HSE06 ΔSCF on r2SCAN+rVV10 geometries run on hydroxylated monoclinic ZrO2(-111), with 4.5 bridging OH per nm², surface Zr atom (bonded to 6 O; 1.3 Å below the adsorbate-free surface's top heavy atom) beside reacted Cl2 (split into Cl (on Zr) and ClHO (with OH from the slab, on Zr)), coverage 0.75 per nm² (remark: its lab check passed, but had no case like this; other products may be lower; less sure for a transition metal in a compound) finished: Zr 3d5/2 BE shift from the substrate signal = 0.42 eV